In experiments on TiO2 (rutile, P42/mnm), the mean surface energy is 2.2 J/m² (anhydrous surface). PBE+U gives the (101) surface of rutile TiO2 (space group P42/mnm) (9.9 Å film) (remark: doubtful: it includes the strain energy of another functional's geometry) a surface energy of 1.32 J/m2. DFT-LDA predicts that a (11-20)-oriented rhombohedral CdSiCTe surface (space group No. 160) (film thickness 7.8 Å) (remark: doubtful: it includes the strain energy of another functional's geometry) has a surface energy of 0.57 J/m2. When Ta (bcc, Im-3m) is measured, the mean surface energy is 2.9 J/m² (best value, extrapolated to 0 K). EAM (force field) gives a (1 1 1)-oriented body-centered cubic Ta surface (film thickness 6.6 Å) a surface energy of 2.50 J/m2. PET-MAD-S 1.6 (machine-learned potential) gives a (0 1 0)-oriented monoclinic Ge5S2Te3 surface (space group No. 8) (film thickness 4.0 Å) a surface energy of 0.13 J/m2. PET-OMAD-S (machine-learned potential) gives a (0 0 1)-oriented orthorhombic HfPtSi surface (space group No. 62) (film thickness 3.8 Å) a surface energy of 2.24 J/m2. revPBE predicts that the (001) surface of FeGa3 (space group P42/mnm) (16.5 Å film) (remark: doubtful: it includes the strain energy of another functional's geometry) has a surface energy of 1.62 J/m2. WC predicts that a (1 0 0)-oriented body-centered tetragonal ZnO surface (film thickness 8.3 Å) (remark: doubtful: it includes the strain energy of another functional's geometry) has a surface energy of 0.84 J/m2. DFT (PBE) gives a (10-10)-oriented hexagonal ScHfSi surface (space group No. 194) (film thickness 16.1 Å) (remark: doubtful: it includes the strain energy of another functional's geometry) a surface energy of 1.55 J/m2. PET-OMat-S (machine-learned potential) predicts that the (010) surface of Sc3AlN4 (space group C2/m) (7.7 Å film) has a surface energy of 2.53 J/m2. optB86b-vdW predicts that a (1 0 0)-oriented tetragonal WGeSi surface (space group No. 107) (film thickness 11.4 Å) (remark: doubtful: it includes the strain energy of another functional's geometry) has a surface energy of 2.56 J/m2. PBE+D3(BJ) gives a (1 0 0)-oriented tetragonal In5P3As2 surface (space group No. 119) (film thickness 4.2 Å) (remark: doubtful: it includes the strain energy of another functional's geometry) a surface energy of 0.63 J/m2. rigid-ion Morse (force field) predicts that a (0 0 1)-oriented monoclinic MgSnO3 surface (space group No. 12) (film thickness 18.1 Å) has a surface energy of 1.06 J/m2. PW91 predicts that a (1 1 0)-oriented orthorhombic TiCrH surface (space group No. 38) (film thickness 8.7 Å) (remark: doubtful: it includes the strain energy of another functional's geometry) has a surface energy of 2.25 J/m2. SevenNet-l3i5 (machine-learned potential) gives the (001) surface of Na4IrO4 (space group I4/m) (9.4 Å film) a surface energy of 0.42 J/m2. SevenNet-l3i5 (machine-learned potential) gives a (11-20)-oriented trigonal MgZn3O4 surface (space group No. 156) (film thickness 8.1 Å) a surface energy of 1.00 J/m2. When ZrO2 (monoclinic, P21/c) is measured, the mean surface energy is 2.9 J/m² (surface enthalpy, hydrated surface, averaged over facets, calorimetry on nanoparticles). DFT-LDA predicts that a (0 1 0)-oriented polar orthorhombic ZrO2 surface (film thickness 10.2 Å) (remark: doubtful: it includes the strain energy of another functional's geometry) has a surface energy of 2.01 J/m2. DFT (PBE) predicts that a (11-20)-oriented hexagonal WMoN2 surface (space group No. 194) (film thickness 4.2 Å) (remark: doubtful: it includes the strain energy of another functional's geometry) has a surface energy of 2.44 J/m2. DFT (PBEsol) gives the (110) surface of chalcopyrite CdGeAs2 (space group I-42d) (6.3 Å film) a surface energy of 0.59 J/m2. In experiments on Ti (P63/mmc), the mean surface energy is 1.7 J/m². MEAM (force field) gives a (11-20)-oriented hcp Ti surface (film thickness 4.4 Å) a surface energy of 2.51 J/m2. DFT-LDA gives a (0 0 1)-oriented monoclinic WIrO4 surface (space group No. 14) (film thickness 5.2 Å) (remark: doubtful: it includes the strain energy of another functional's geometry) a surface energy of 1.18 J/m2. DFT (PBE) predicts that the (110) surface of fergusonite YNbO4 (space group C2/c) (14.4 Å film) has a surface energy of 1.00 J/m2. DFT (PBEsol) predicts that a (1 0 0)-oriented tetragonal CdZn4Te5 surface (space group No. 119) (film thickness 4.4 Å) (remark: doubtful: it includes the strain energy of another functional's geometry) has a surface energy of 0.26 J/m2. CHGNet 0.3.0+D3(BJ) (machine-learned potential) gives a (11-20)-oriented HT-LiCoO2 surface (film thickness 5.7 Å) a surface energy of 1.28 J/m2. DFT (PBE) predicts that the (100) surface of MnP-type NiSi (space group Pnma) (10.2 Å film) (remark: doubtful: it includes the strain energy of another functional's geometry) has a surface energy of 2.20 J/m2. r2SCAN meta-GGA predicts that a (1 1 0)-oriented cubic Cs2MoTlF6 surface (space group No. 225) (film thickness 10.1 Å) has a surface energy of 0.27 J/m2. DFT (PBEsol) predicts that the (100) surface of Sc2In2AlN5 (space group C2/m) (9.1 Å film) has a surface energy of 2.61 J/m2. PET-OMat-S (machine-learned potential) predicts that a (10-10)-oriented rhombohedral HfZrC2 surface (space group No. 166) (film thickness 4.7 Å) has a surface energy of 3.60 J/m2. Measurements on MgO (Fm-3m) find a mean surface energy of 1 J/m² (298 K, in vacuum or inert gas). TPSS gives the (10-10) surface of wurtzite MgO (space group P63mc) (11.5 Å film) (remark: doubtful: it includes the strain energy of another functional's geometry) a surface energy of 1.32 J/m2. DFT (PBEsol) gives a (1 1 0)-oriented half-Heusler NiMnSb surface (film thickness 10.4 Å) (remark: doubtful: it includes the strain energy of another functional's geometry) a surface energy of 1.43 J/m2. PET-OMat-S (machine-learned potential) gives a (10-10)-oriented hexagonal ReB2 surface (film thickness 7.6 Å) a surface energy of 3.10 J/m2. In experiments on TiC (Fm-3m), the mean surface energy is 1.19 J/m² (face). DFT-LDA gives a (0 0 1)-oriented rock-salt TiC surface (space group No. 225) (film thickness 13.0 Å) (remark: doubtful: it includes the strain energy of another functional's geometry) a surface energy of 2.17 J/m2. r2SCAN meta-GGA gives the (100) surface of Hf4N3 (space group I4/mmm) (11.2 Å film) a surface energy of 1.69 J/m2.